compound  space group  system  theory  shortest Cd–Cd distance [Å]
ordered Mg1.75Cd0.25Rh  Imma, No. 74  dopants on mutually distant sites  r2SCAN meta-GGA  4.501